Computed values

- wurtzite GaN (P63mc), Ge on Ga's site next to a vacancy of Ga, charge 0, spin 1, about C1 symmetry, nucleus: Ga with 4 N at 1.92 to 1.97 Å, 4.76 Å from the atom with the most spin: DD-PBE0 on HSE06 geometries quadrupole coupling eQVzz/h of ⁶⁹Ga -13.4 MHz, net spin on the atom (in its Voronoi cell) -0.004 electrons